{"formula": "gaseous ScEtCl2", "case": "name: dichloro(ethyl)scandium", "xc": "r2SCAN-D4//ωB97X-D3(BJ)", "remark": "not checked against measurements", "vertical IP [eV]": 9.07, "AIE [eV]": 8.22, "EA_v [eV]": 0.75, "adiabatic electron affinity (anion optimises to a rearranged structure) [eV]": 1.16, "VDE of the rearranged anion [eV]": 1.58}
{"formula": "gaseous InCl2", "case": "name: indium dichloride", "xc": "PBE0-D3(BJ)//ωB97X-D3(BJ)", "remark": "not checked against measurements", "vertical IP [eV]": 9.13, "AIE [eV]": 8.14, "EA_v [eV]": 2.63, "adiabatic EA [eV]": 3.21, "vertical photodetachment energy of the anion [eV]": 3.61}
{"formula": "gaseous BCl(OH)", "case": "name: chloro(hydroxo)boron", "xc": "r2SCAN-D4//ωB97X-D3(BJ)", "remark": "not checked against measurements", "vertical IP [eV]": 8.81, "AIE [eV]": 7.20, "EA_v [eV]": 0.25, "EA (adiabatic, anion made up of loosely associated fragments) [eV]": 1.72, "vertical detachment energy of the anion (weakly bound fragments) [eV]": 4.19}
{"formula": "gaseous ZrCl3(StBu)", "case": "name: (tert-butanethiolato)trichlorozirconium", "xc": "PBE0-D3(BJ)//ωB97X-D3(BJ)", "remark": "not checked against measurements", "vertical IP [eV]": 9.20, "AIE [eV]": 8.78, "EA_v [eV]": 1.21, "adiabatic EA [eV]": 1.56, "vertical photodetachment energy of the anion [eV]": 1.86}
{"formula": "gaseous InMe2(NHtBu)", "case": "name: (tert-butylamido)dimethylindium", "xc": "B2GP-PLYP-D3(BJ)//ωB97X-D3(BJ)", "remark": "not checked against measurements", "vertical IP [eV]": 7.85, "AIE [eV]": 7.22, "adiabatic EA [eV]": 0.25, "vertical photodetachment energy of the anion [eV]": 0.98}
{"formula": "gaseous CF2Cl2", "case": "name: dichlorodifluoromethane", "xc": "PBE0-D3(BJ)//ωB97X-D3(BJ)", "vertical IP [eV]": 11.86, "AIE [eV]": 11.39}
{"formula": "gaseous TeMe(SiH3)", "case": "name: methyl(silyl)tellurium", "xc": "B2GP-PLYP-D3(BJ)//ωB97X-D3(BJ)", "remark": "not checked against measurements", "vertical IP [eV]": 8.14, "AIE [eV]": 7.95, "EA (adiabatic, anion made up of loosely associated fragments) [eV]": 0.19, "vertical detachment energy of the anion (weakly bound fragments) [eV]": 2.36}
{"formula": "gaseous GeMe3(SMe)", "case": "name: (methanethiolato)trimethylgermane", "xc": "ωB97M-V//ωB97X-D3(BJ)", "remark": "not checked against measurements", "vertical IP [eV]": 8.46, "AIE [eV]": 8.17}
{"formula": "gaseous InMe(tBu)", "case": "name: (tert-butyl)(methyl)indium", "xc": "PBE0-D3(BJ)//ωB97X-D3(BJ)", "remark": "not checked against measurements", "vertical IP [eV]": 6.52, "AIE [eV]": 5.64, "EA_v [eV]": 0.89, "adiabatic EA [eV]": 1.27, "vertical photodetachment energy of the anion [eV]": 1.45}
{"formula": "gaseous MgH(iPr)", "case": "name: hydrido(isopropyl)magnesium", "xc": "r2SCAN-D4//ωB97X-D3(BJ)", "remark": "not checked against measurements", "vertical IP [eV]": 7.85, "AIE [eV]": 7.26, "adiabatic EA [eV]": 0.35, "vertical photodetachment energy of the anion [eV]": 0.75}
{"formula": "gaseous SnEt", "case": "name: ethyltin", "xc": "ωB97M-V//ωB97X-D3(BJ)", "remark": "not checked against measurements", "vertical IP [eV]": 6.69, "AIE [eV]": 6.66, "EA_v [eV]": 0.83, "adiabatic EA [eV]": 0.87, "vertical photodetachment energy of the anion [eV]": 0.89}
{"formula": "gaseous P(OH)2", "case": "name: dihydroxophosphorus", "xc": "r2SCAN-D4//ωB97X-D3(BJ)", "remark": "not checked against measurements", "vertical IP [eV]": 7.68, "AIE [eV]": 7.26}
{"formula": "gaseous InMe2(NH2)", "case": "name: amidodimethylindium", "xc": "CCSD(T)//ωB97X-D3(BJ)", "remark": "not checked against measurements", "vertical IP [eV]": 8.83, "AIE [eV]": 8.11, "adiabatic EA [eV]": 0.24, "vertical photodetachment energy of the anion [eV]": 0.92}
{"formula": "gaseous Si(OH)(OEt)", "case": "name: ethoxo(hydroxo)silicon", "xc": "ωB97M-V//ωB97X-D3(BJ)", "remark": "not checked against measurements", "vertical IP [eV]": 9.35, "AIE [eV]": 8.70}
{"formula": "gaseous TeMeCl", "case": "name: chloro(methyl)tellurium", "xc": "CCSD(T)//ωB97X-D3(BJ)", "remark": "not checked against measurements", "vertical IP [eV]": 8.39, "AIE [eV]": 8.35, "EA_v [eV]": 0.35, "adiabatic EA [eV]": 1.43, "vertical photodetachment energy of the anion [eV]": 2.40}
{"formula": "gaseous B(NH2)3", "case": "name: triaminoborane", "xc": "CCSD(T)//ωB97X-D3(BJ)", "vertical IP [eV]": 9.21}
{"formula": "gaseous AlH(iPr)", "case": "name: hydrido(isopropyl)aluminium", "xc": "CCSD(T)//ωB97X-D3(BJ)", "remark": "not checked against measurements", "vertical IP [eV]": 7.12, "EA_v [eV]": 0.76, "adiabatic EA [eV]": 1.12, "vertical photodetachment energy of the anion [eV]": 1.35}
{"formula": "gaseous AlH(NMe2)2", "case": "name: bis(dimethylamido)hydridoaluminium", "xc": "PBE0-D3(BJ)//ωB97X-D3(BJ)", "vertical IP [eV]": 7.59}
{"formula": "gaseous c-C3H6", "case": "name: cyclopropane", "xc": "CCSD(T)//ωB97X-D3(BJ)", "vertical IP [eV]": 10.95, "AIE [eV]": 9.78}
{"formula": "gaseous Ru(NH2)", "case": "name: amidoruthenium", "xc": "PBE0-D3(BJ)//ωB97X-D3(BJ)", "remark": "not checked against measurements", "vertical IP [eV]": 7.24, "AIE [eV]": 7.25, "EA_v [eV]": 0.66}
{"formula": "gaseous ReCl3", "case": "name: rhenium trichloride", "xc": "PBE0-D3(BJ)//ωB97X-D3(BJ)", "remark": "not checked against measurements", "vertical IP [eV]": 8.85, "AIE [eV]": 8.19, "EA_v [eV]": 2.35}
{"formula": "gaseous BH2(vinyl)", "case": "name: vinylborane", "xc": "B2GP-PLYP-D3(BJ)//ωB97X-D3(BJ)", "remark": "not checked against measurements", "vertical IP [eV]": 10.85, "AIE [eV]": 9.93, "EA_v [eV]": 0.04, "adiabatic EA [eV]": 0.25, "vertical photodetachment energy of the anion [eV]": 0.28}
{"formula": "gaseous In(CF3)2", "case": "name: bis(trifluoromethyl)indium", "xc": "PBE0-D3(BJ)//ωB97X-D3(BJ)", "remark": "not checked against measurements", "vertical IP [eV]": 8.65, "AIE [eV]": 7.53, "EA_v [eV]": 2.17, "adiabatic EA [eV]": 2.76, "vertical photodetachment energy of the anion [eV]": 3.27}
{"formula": "gaseous AlH2(CF3)", "case": "name: dihydrido(trifluoromethyl)aluminium", "xc": "CCSD(T)//ωB97X-D3(BJ)", "vertical IP [eV]": 11.58}